First-principles data

We ran RPBE//rev-vdW-DF2 on the reaction RuCl4(g) → 1/2 [RuCl4]2(g) (remark: this method missed its lab check, putting depositions too far uphill) and found that its ΔE_elec of reaction is -0.13 eV, its Gibbs free energy change at 200 °C for gaseous reactants and products each at 1 bar is 0.30 eV, its Gibbs free energy change at 300 °C for gaseous reactants and products each at 1 bar is 0.38 eV and its Gibbs free energy change at 400 °C for gaseous reactants and products each at 1 bar is 0.46 eV. We ran DFT-HSE06 on Cu on Ge's site in GeSi3 (space group P-4m2) (an ordered alloy) (remark: this charge state isn't settled) and found that its closest copper–silicon distance, charge state +1 is 2.34 Å and its Δr(Cu) from the lattice site, q = +1 is 0.05 Å.